DFT results

Ga$_{7}$Se$_{10}$ (No. 155), N-for-Se substitution, site 18f at 0.06 0.86 0.13, in the growth that favours it most by r2SCAN+rVV10 with HSE06 band edges => formation energy (charge +1, Fermi level at VBM) 1.53 eV, formation energy (charge 0, Fermi level at VBM) 2.11 eV, formation energy (charge -1, Fermi level at VBM) 2.73 eV